Computed values

compound  symmetry  system  theory  result
TiPt4Se10  P-3m1, #164  Se(Pt)⁰ defect (site 2 of 2), 45 atoms/cell  r²SCAN+D3(BJ)  mean radial displacement of the defect's first coordination shell (positive outward) 0.131 Å; displacement d_max of the most displaced host atom 0.150 Å
SrNiH6 (11-20) surface  R-3m, #166  9.3 Å thin film  HSEsol+SOC  calculated VBM–CBM gap 2.99 eV